{"formula": "an O vacancy near the interface of amorphous ZrO2 on amorphous Al2O3", "case": "1.7 Å into the amorphous ZrO2 from interface 2, at a site bonded to 1 Al + 2 Zr", "xc": "HISS", "remark": "one site in one model; shallow levels aren't counted; a nearby site is lower; a lower state of another sort isn't counted; includes a wider rearrangement of the stack; the carrier is trapped on other atoms nearby; a lower structure may be missing", "most stable defect charge state with the Fermi energy at the amorphous ZrO2 valence-band edge [e]": 2, "defect charge state with the Fermi level at the conduction band edge of amorphous ZrO2 [e]": 0.00}